First-principles data

crystal	space group	method	result
Ti3PbC2	P63/mmc	DFT (r2SCAN)	Fermi-level DOS including spin-orbit effects 0.35 per eV per atom
KCa2TcN4	Pmn21	r2SCAN shifted to the HSE06 gap	n_a(589 nm) 2.46; refractive index along the b axis at 589 nm 2.43; index of refraction for c-polarized light (589 nm) 2.40
Ca1 Ga1 Li1 N2	P21/c	r2SCAN shifted to the HSE06 gap	refractive index along the b axis at 589 nm 2.32; principal refractive index at 589 nm (axis inclined 15° to c) 2.33; refractive index at 589 nm in a direction 15° from the a axis 2.38
CoIrCl6	P1	r2SCAN+U+rVV10	net magnetic moment μ 0.2 μB per atom
Cu2 K1 Sb2 Y1	P-3m1	r2SCAN+rVV10	magnitude of e²qQ/h at the Sb site 107 MHz; highest-frequency Sb NQR line 32.0 MHz
Co2 H3 O9 P3 Pb1	Cm	r2SCAN+U	Bader volume averaged over Pb sites 22.0 Å3; Bader volume averaged over Co sites 9.2 Å3; Bader volume averaged over H sites 7.7 Å3; Bader volume averaged over P sites 3.6 Å3; Bader volume averaged over O sites 14.8 Å3
Br3 Lu2	C2/m	r2SCAN+SOC	energy separation of the spin-split valence bands 0.00 meV; valence-band spin-splitting strength α_v 0.00 eV Å; CB spin splitting 0.00 meV; spin-splitting parameter α of the conduction band 0.00 eV Å
Cu1 O6 Sb1 Sc2	R3	r2SCAN shifted to the HSE06 gap	calculated absorption onset energy minus bandgap 0.32 eV; photon energy at which the direct absorption coefficient reaches 10 μm⁻¹ 3.31 eV; direct contribution to the absorption coefficient at 589 nm 0.00 per μm; theoretical maximum power conversion efficiency of a 0.5 μm thick solar cell from direct absorption 5.8 %
Ba4AuIn3	P4/mmm	DFT (r2SCAN)	magnitude of the In spin magnetic moment with spin-orbit coupling 0.27 μB
Ga(SH)S	Pna21	DFT (r2SCAN)	S 3p-band center vs. VBM (occupied states) -2.52 eV
Cd1 F6 In1 V1	C2	r2SCAN+U	DOS effective mass m_d* of the conduction band 7.4 mₑ; effective density of states for electrons at room temperature 5.1e+20 cm^-3; gap to the next-higher conduction band in the same spin channel 1.20 eV; ΔE from CBM to opposite-spin CBM 1.18 eV; effective mass of holes 5.0 mₑ; density of states effective mass of holes 4.9 mₑ
SrRu4P3	P4/mmm	DFT (r2SCAN)	imaginary part of the interband dielectric function at 3 eV 10; imaginary part of the interband dielectric function at 5 eV 9.4
Al1 Ca1 Si2	P-3m1	DFT (r2SCAN)	mean atomic volume 21 A^3/atom
Co1 F6 K1 Rh1	P312	r2SCAN+U	effective mass of conduction electrons within the a–b plane 12 mₑ; electron effective mass along the c axis 17 mₑ
Gd3 La13 O24	P1	hybrid DFT (HSE06)	calculated band-gap energy 5.0 eV
LaMn2Al10	Cmcm	DFT (r2SCAN)	largest spin magnetic moment in an atom-centered sphere 2.64 μB; energy of the lowest competing magnetic order relative to the lowest altermagnetic order -49 meV per magnetic atom